Simulation summary

RPBE run on SiC in Cm, (010) surface, 5.8 Å film finished: ionization potential = 4.6 eV [measured: SiC (phase not stated): ionisation energy 6.46 eV (p-type; sum of electron affinity and band gap)]
DFT-r2SCAN run on zinc-blende InP, neutral phosphorus vacancy (V_P), supercell size: 32 atoms finished: mean outward shift of the defect site's first shell of neighbours = -0.220 Å, largest shift of a host atom = 0.220 Å
DFT-r2SCAN run on ordered Sn0.5Ge0.5BiSbSe4, 2D sheet (remark: doubtful) finished: electron affinity = 5.6 eV
DFT-PBEsol run on SiC3 in R3m, (11-20) surface, 7.1 Å film finished: mean distance to the nearest neighbour = 1.582 Å, distance between the film's outermost nuclei = 5.919 Å, shortest distance between two atoms = 1.430 Å
HSE06@PBE run on AlAs3Ga2 in #36, (010)-oriented surface, film thickness 10.4 Å finished: electron affinity = 3.5 eV
DFT-PBE run on CSi3 in #156 finished: density of states within about 0.4 eV of the Fermi level = 0.153 states/eV per atom
PBE+D3(BJ) run on SnSiO4 in P-421m finished: calculated band gap = 1.8 eV
HSE06@PBE run on B2O3 in #167, 2D sheet, 4-layer finished: calculated band gap = 6.8 eV [measured: bulk B2O3 (amorphous): optical gap 7.2 eV]
DFT-PBEsol run on BrInO3Sn in #47, substitutional antimony impurity at the tin site (Sb_Sn), 1 in every 4 substituted finished: density of states within about 0.4 eV of the Fermi level = 0.071 states/eV per atom
PET-OMAD-S (machine-learned potential) run on As2Ta in #12, (110)-oriented surface, film thickness 9.3 Å finished: surface energy = 1.5 J/m²
DFT-PBEsol run on rock-salt MgS in Fm-3m finished: lattice constant a = 5.178 Å, density = 2.696 g/cm³, mean distance to the nearest neighbour = 2.589 Å, shortest distance between two atoms = 2.589 Å [measured: a = 5.19 Å (cF8), density 2.66 g/cm³ (NaCl type)]
PBE+D3(BJ) run on SSe3SnTi in #6, 2D sheet, 2-layer finished: density of states within about 0.2 eV of the Fermi level = 0.218 states/eV per atom
DFT-PBE run on CrN3Sr3 in #176, (0001)-oriented surface, film thickness 5.3 Å (remark: doubtful) finished: surface energy = 0.6 J/m²
MACE-MPA-0 (machine-learned potential) run on ordered W0.25Mo0.75C in #44 finished: shear modulus (Hill average) = 172.7 GPa, Young's modulus (Hill average) = 452.1 GPa
r2SCAN+rVV10 run on Al6CoNi3Ru2 in #65 finished: density of states within about 0.4 eV of the Fermi level = 0.375 states/eV per atom
RPBE run on PdNi in P-6m2, (11-20) surface, 8.1 Å film finished: work function = 4.5 eV